- tetragonal BaPtHg (P4/nmm, tetragonal): r²SCAN cell volume per atom 28 Å^3/atom